Calculated properties

compound	space group	system	functional	result
Ga3AlN4	Cm	Hg on Ga's site	the study of a defect (r²SCAN, against HSE06's band edges)	E_form (mid-gap Fermi level, growth conditions favoring the defect) 4.68 eV
Sr₂Al₆O₁₁ (strontium aluminum oxide)	#58	Znᵢ	the study of a defect (r²SCAN, against HSE06's band edges)	E_form (mid-gap Fermi level, growth conditions favoring the defect) 1.93 eV; interstitial E_f at EF = Eg/2 (elemental chemical potential) 1.93 eV
BiSb₇Te₁₂	#12	Pt_Sb	the study of a defect (r²SCAN+rVV10, against HSE06's band edges)	E_form (mid-gap Fermi level, growth conditions favoring the defect) 1.20 eV
InSiAs	Imm2	interstitial Ni	the study of a defect (r²SCAN+rVV10, against HSE06's band edges)	E_form (mid-gap Fermi level, growth conditions favoring the defect) 1.94 eV; interstitial E_f at EF = Eg/2 (elemental chemical potential) 0.85 eV
Hg₂Cd₃SeS₄	#119	In_Hg	the study of a defect (r²SCAN+rVV10, against HSE06's band edges)	E_form (mid-gap Fermi level, growth conditions favoring the defect) -0.31 eV; E_form (lowest-energy defect site, midgap EF, growth conditions favouring the defect) -0.31 eV
Mg₃CdS₄ (magnesium cadmium sulfide)	#215	Ta_Mg	the study of a defect (r²SCAN, against HSE06's band edges)	E_form (mid-gap Fermi level, growth conditions favoring the defect) 2.09 eV
scheelite-type HfGeO₄	-	Pd_Ge	the study of a defect (r²SCAN, against HSE06's band edges)	E_form (mid-gap Fermi level, growth conditions favoring the defect) 2.01 eV
CaTa₄O₁₁ (calcium tantalum oxide)	#182	Fᵢ	the study of a defect (r²SCAN, against HSE06's band edges, with one trapped carrier's self-interaction removed)	E_form (mid-gap Fermi level, growth conditions favoring the defect) 1.66 eV; interstitial E_f at EF = Eg/2 (elemental chemical potential) -1.19 eV
Be2SnSiP4	I-4	interstitial Ni	the study of a defect (r²SCAN, against HSE06's band edges)	E_form (mid-gap Fermi level, growth conditions favoring the defect) 1.62 eV; interstitial E_f at EF = Eg/2 (elemental chemical potential) 1.04 eV
cubic InP	#216	Si_P	the study of a defect (r²SCAN+rVV10, against HSE06's band edges)	E_form (mid-gap Fermi level, growth conditions favoring the defect) 1.07 eV
scheelite-type YVO₄	-	Ir_V	the study of a defect (r²SCAN, against HSE06's band edges)	E_form (mid-gap Fermi level, growth conditions favoring the defect) 1.82 eV
GeI₂	#166	Hᵢ	the study of a defect (r²SCAN+rVV10, against HSE06's band edges)	E_form (mid-gap Fermi level, growth conditions favoring the defect) 1.74 eV
Zn₆VO₄(PO₄)₃	#1	W_V	the study of a defect (r²SCAN, against HSE06's band edges, with one trapped carrier's self-interaction removed)	E_form (mid-gap Fermi level, growth conditions favoring the defect) 0.50 eV
Cd₂SnSiP₄	#82	Na_Cd	the study of a defect (r²SCAN, against HSE06's band edges, with one trapped carrier's self-interaction removed)	E_form (mid-gap Fermi level, growth conditions favoring the defect) 0.84 eV
CdI2-type SiS2	P-3m1	interstitial Zn	the study of a defect (r²SCAN+rVV10, against HSE06's band edges)	E_form (mid-gap Fermi level, growth conditions favoring the defect) 0.50 eV; interstitial E_f at EF = Eg/2 (elemental chemical potential) -0.61 eV
RbBa₂Sb₅ (rubidium barium antimonide)	#36	Hᵢ	the study of a defect (r²SCAN+rVV10, against HSE06's band edges)	E_form (mid-gap Fermi level, growth conditions favoring the defect) 1.33 eV
Bi₂Mg₄O₉ (bismuth magnesium oxide)	#165	Naᵢ	the study of a defect (r²SCAN, against HSE06's band edges)	E_form (mid-gap Fermi level, growth conditions favoring the defect) 0.81 eV; interstitial E_f at EF = Eg/2 (elemental chemical potential) -2.14 eV
Ge3Si13	P1	Hg on Ge's site	the study of a defect (r²SCAN, against HSE06's band edges)	E_form (mid-gap Fermi level, growth conditions favoring the defect) 2.26 eV
Te-I	-	Cuᵢ	the study of a defect (r²SCAN+rVV10, against HSE06's band edges)	E_form (mid-gap Fermi level, growth conditions favoring the defect) 0.85 eV; interstitial E_f at EF = Eg/2 (elemental chemical potential) 0.71 eV
Ca2SnO4	Pbam	Bi on Sn's site	the study of a defect (r²SCAN, against HSE06's band edges)	E_form (mid-gap Fermi level, growth conditions favoring the defect) 0.14 eV
matlockite (PbClF)	#129	Hᵢ	the study of a defect (r²SCAN+rVV10, against HSE06's band edges)	E_form (mid-gap Fermi level, growth conditions favoring the defect) 1.22 eV
pyrochlore La₂Hf₂O₇	#227	Sᵢ	the study of a defect (r²SCAN, against HSE06's band edges)	E_form (mid-gap Fermi level, growth conditions favoring the defect) 4.03 eV; interstitial E_f at EF = Eg/2 (elemental chemical potential) 3.91 eV
chalcopyrite ZnSnP₂	-	Li_Zn	the study of a defect (r²SCAN, against HSE06's band edges)	E_form (mid-gap Fermi level, growth conditions favoring the defect) 0.43 eV
Ag₂HgGeTeS₃	#8	Cᵢ	the study of a defect (r²SCAN+rVV10, against HSE06's band edges)	E_form (mid-gap Fermi level, growth conditions favoring the defect) 3.48 eV; interstitial E_f at EF = Eg/2 (elemental chemical potential) 3.48 eV
Sr6Si2O	P21/c	interstitial Cd	the study of a defect (r²SCAN, against HSE06's band edges)	E_form (mid-gap Fermi level, growth conditions favoring the defect) 1.71 eV; interstitial E_f at EF = Eg/2 (elemental chemical potential) 0.99 eV
BiIn₃S₄ (bismuth indium sulfide)	#9	Feᵢ	the study of a defect (r²SCAN+rVV10, against HSE06's band edges)	E_form (mid-gap Fermi level, growth conditions favoring the defect) 0.57 eV; interstitial E_f at EF = Eg/2 (elemental chemical potential) 0.55 eV
Al₈SbAs₇	#216	Cd_Al	the study of a defect (r²SCAN, against HSE06's band edges, with one trapped carrier's self-interaction removed)	E_form (mid-gap Fermi level, growth conditions favoring the defect) 1.06 eV; E_form (lowest-energy defect site, midgap EF, growth conditions favouring the defect) 0.75 eV
In2AlP3	I-4m2	Mn on In's site	the study of a defect (r²SCAN, against HSE06's band edges)	E_form (mid-gap Fermi level, growth conditions favoring the defect) 0.50 eV; E_form (lowest-energy defect site, midgap EF, growth conditions favouring the defect) 0.50 eV
baddeleyite-type HfO₂	-	Agᵢ	the study of a defect (r²SCAN, against HSE06's band edges)	E_form (mid-gap Fermi level, growth conditions favoring the defect) 4.51 eV; interstitial E_f at EF = Eg/2 (elemental chemical potential) 4.51 eV
Ca₃Ta₂O₈ (calcium tantalum oxide)	#88	Naᵢ	the study of a defect (r²SCAN, against HSE06's band edges, with one trapped carrier's self-interaction removed)	E_form (mid-gap Fermi level, growth conditions favoring the defect) 0.82 eV; interstitial E_f at EF = Eg/2 (elemental chemical potential) 0.16 eV
Na₃LiHf₂S₆ (sodium lithium hafnium sulfide)	#12	C_S	the study of a defect (r²SCAN, against HSE06's band edges)	E_form (mid-gap Fermi level, growth conditions favoring the defect) 3.08 eV
Ag₂HfTe₃ (silver hafnium telluride)	#12	Hᵢ	the study of a defect (r²SCAN+rVV10, against HSE06's band edges)	E_form (mid-gap Fermi level, growth conditions favoring the defect) 1.51 eV